crystal & symmetry & case & method & remark & result \\
\hline
N2 adsorbed on Ru/Si-terminated CsCl-type RuSi(110) & - & - & r2SCAN+rVV10//rev-vdW-DF2 & the same calculation in rev-vdW-DF2 missed its lab check on binding energies & harmonic free energy of adsorption at 10 Pa (200 °C) 0.51 eV; harmonic free energy of adsorption at 10 Pa (300 °C) 0.74 eV; harmonic free energy of adsorption at 10 Pa (400 °C) 0.95 eV \\
Ga$_{2}$O$_{3}$ in the amorphous phase & - & O atom (bonded to 3 Ga at 1.85 to 1.93 Å) (the lower in coupling of 2 such), pristine structure from quench run 3 & DFT-r2SCAN & such values missed their lab check; a learned potential made the glass & quadrupole coupling C_Q of ¹⁷O 5.47 MHz; field-gradient asymmetry η 0.27 \\
bilayer of H-WSTe (S-W-Te from the bottom) on MoSe2 in AbA AbA stacking & - & atomic planes listed from the bottom, A/B/C for anions, layers strained to share one in-plane unit cell & DFT (LDA) & not checked against measurements & energy relative to AbA BcB stacking 82.86 meV per unit cell; interlayer spacing between the facing atomic planes 3.701 Å; electrostatic potential step (vacuum above minus below) 1338.8 mV \\
polar orthorhombic (Pca21) ZrO2 with Y on 6.25% of the cation sites and Ta on 6.25% of the cation sites & - & clamped to the polar phase's (001) plane at -2% biaxial strain, in its own lowest orientation, one quasi-random Zr28Y2Ta2O64 cell & r2SCAN+rVV10 & not checked against measurements & shortest edge of the pseudocubic cell 4.967 Å; middle edge of the pseudocubic cell 5.168 Å; longest edge of the pseudocubic cell 5.292 Å \\
a Si dangling bond (backed by two Si and one O) near the interface of SiO2 on Si(001) & - & 1.2 Å into the Si from interface 1, total charge 0, reaction: Si• + H2O → Si-OH + H & r2SCAN+rVV10 & one path at one site in one model; the released atom ends up bonded, not free; an end point may not be fully relaxed; the path dips below its start; not checked against measurements & reaction energy (final less initial state) -0.72 eV \\
amorphous Si2N2O with 1.7 NH2, 3.4 OH and 3.4 NH per nm² & - & reaction N-H* + AsH3 → N-AsH2* + H2, 1.18 nm² cell, gas at 10 Pa & transition-state theory on r2SCAN+rVV10 & this method missed its lab check on sticking probabilities; its edge-sharing tetrahedra may be unusually reactive; one patch of a glass that a learned potential made; the slab has a lower form; with estimated vibrations & log10 of the prefactor of the reaction from the adsorbed state in s⁻¹ (250 °C) 11.4; log10 of the rate constant of the reaction from the adsorbed state in s⁻¹ (250 °C) -10.2 \\
Ti_Si in NbSi$_{2}$(10$\bar{1}$2) (Si-terminated, top-plane site) & - & - & RPBE on rescaled rev-vdW-DF2 geometries & the same calculation in rev-vdW-DF2 missed its lab check on pure metals & substitution energy (Ti taken from solid Ti, Si returned to solid Si) 1.19 eV; segregation energy (from the like site 4.1 Å deep, negative if this site is favored) 0.20 eV \\
gas-phase dissociation InMe2(iBu) → InMe(iBu) + CH3 & - & - & PBE0-D3(BJ)//ωB97X-D3(BJ) & not checked against measurements & bond dissociation energy at 0 K 2.61 eV \\
Nb2OsB2 & P4/mnc & r2SCAN structure & r2SCAN + spin-orbit coupling + Boltzmann transport with a constant mean free path & the same calculation in r2SCAN missed its lab check & ordinary weak-field Hall coefficient at 295 K (negative if electron-like) (field along a) 6.40 ×10⁻¹⁰ m³/C; ordinary weak-field Hall coefficient at 295 K (negative if electron-like) (field along c) -9.49 ×10⁻¹⁰ m³/C; ordinary weak-field Hall coefficient at 295 K (negative if electron-like) (averaged over directions) 1.10 ×10⁻¹⁰ m³/C \\
Zn substituting for Ni at the (110) twin boundary in MnP-type NiSi & - & 1.47 solute atoms per nm² & PBEsol + Landauer transport & the same calculation in r2SCAN missed its lab check on pure metals' clean boundaries; may not be converged & specific resistance added to the clean boundary's -0.040 fΩ m²; specific resistance 1.11 fΩ m²; mean electron reflection probability 40.6 %; Landauer conductance per area 0.3663 ×10¹⁵ S/m² \\
bare W(110) slab & - & reaction Ru(EtCp)(NC4H4) → C11H12NRu* + H* (by C-H scission; Ru(EtCp)(NC4H4) = (ethylcyclopentadienyl)(pyrrolyl)ruthenium), supercell area of 1.13 nm² & r2SCAN+rVV10 & this method missed its lab check on barriers & transition-state energy (relative to the separated reactants) -4.09 eV \\
O interstitial near the amorphous Al$_{2}$O$_{3}$/amorphous InGaZn$_{4}$O$_{7}$ interface & - & interface #2, 0.6 Å into a-InGaZn$_{4}$O$_{7}$, bonds: In ×1, O ×1, Zn ×1 for charge 0 and Al ×1, In ×2, Zn ×1 for charge -2 & DFT-HSE06 & one site in one model; a metastable level; the glass itself may hold the carrier; not converged with the cell's size; this method missed its lab check; includes rebonding & mass-weighted displacement ΔQ between the charge states (0/-1) 12.7 amu^½ Å \\
a-InGaZnO$_{4}$ model prepared by cooling at 270 K/ps & - & O atom (bonded to 1 In and 3 Zn; 2.66 Å from the defect) at an O vacancy holding two H (charge 0; as two H on metals; the missing O was bonded to 2 In and 1 Ga; nearest metals Ga at 1.8 Å, In at 2.3 Å, Zn at 2.8 Å, In at 2.9 Å and Zn at 3.5 Å) & DFT-r2SCAN & such values missed their lab check; a learned potential made the glass; includes a lasting rearrangement of the glass & quadrupole coupling C_Q of ¹⁷O 2.23 MHz; field-gradient asymmetry η 0.78 \\
amorphous SiCN:H with a hydrogen content of 21 at.% (simulation cell Si$_{46}$N$_{32}$C$_{26}$H$_{28}$) & - & one Ne atom, at the limiting constriction of one cell, ringed by 6 Si, 3 C and 3 N atoms, centre 0.69 Å from the nearest atom of the unperturbed matrix, nearest contact Ne–H at 2.15 Å & PBE0-D3(BJ) on r2SCAN+rVV10 geometries & not checked against measurements; the glass is a bond-switching model; bonds of the glass change; counted from a lower form of the glass & barrier to diffusion (highest point of the easiest path through the glass, relative to the lowest site) 1.81 eV \\
Si(111), with one H on each top Si atom, after adsorbing 2.6 HF per nm² & - & removal of one surface atom as SiF2(g), 1.15 nm² cell & HSE06//r2SCAN+rVV10 & not checked against measurements; a rebuilt layer, which a real surface needn't reach; an upper bound & removal energy (at the easiest site found, with any ligands taken from the surface) 1.92 eV \\
clean monoclinic HfO$_{2}$($\bar{1}$11) surface & - & one impact of a neutral 25 eV Ar atom, incident along the normal, aimed at a point 0.1 Å from the highest Hf atom, on a line that passes 1.69 Å from O at the top and 0.10 Å from Hf 0.9 Å below the top, slab at 0 K & PBEsol molecular dynamics & not checked against measurements; one trajectory, not a mean & greatest depth of the Ar (below the host's highest atom, negative above it) -0.60 Å; greatest recoil energy of any of the slab's atoms 11.22 eV \\